DFT results

Within r2SCAN+rVV10, tetragonal F6GdNaRb2 (space group I4/m) (substrate: InAs(001)) is found to have a strain at the best simple match to InAs(001) of 2 %, a strain at the best match to InAs(001) that keeps its symmetry of 2 % and a smallest cell that fits InAs(001) within 2% of 37 Å².